Li<sub>2</sub>AgIn [F-43m] by r²SCAN + Boltzmann transport (remark: this method missed its lab check) => intrinsic (phonon-limited) resistivity ρ at 295 K 7.87 μΩ cm, intrinsic (phonon-limited) resistivity ρ at 373 K 10.1 μΩ cm, intrinsic (phonon-limited) resistivity ρ at 673 K 18.8 μΩ cm
SrCu<sub>2</sub>Si<sub>2</sub> [I4/mmm] by r²SCAN + spin-orbit coupling + Boltzmann transport (remark: the same calculation in r2SCAN missed its lab check) => a-axis phonon-limited resistivity at 295 K 11.6 μΩ cm, c-axis phonon-limited resistivity at 295 K 7.68 μΩ cm, direction-averaged phonon-limited resistivity at 295 K 9.93 μΩ cm
half-Heusler MgPtSb by RPBE + Boltzmann transport (remark: the same calculation in r2SCAN missed its lab check) => intrinsic (phonon-limited) resistivity ρ at 295 K 15.2 μΩ cm, intrinsic (phonon-limited) resistivity ρ at 373 K 19.2 μΩ cm, intrinsic (phonon-limited) resistivity ρ at 673 K 33.7 μΩ cm
YHg [Pm-3m] by RPBE + Boltzmann transport with electron-phonon scattering (remark: the same calculation in r2SCAN missed its lab check) => intrinsic (phonon-limited) resistivity ρ at 295 K 34.4 μΩ cm, electron mean free path λ at 295 K, from the ρλ product and the phonon-limited resistivity 3.71 nm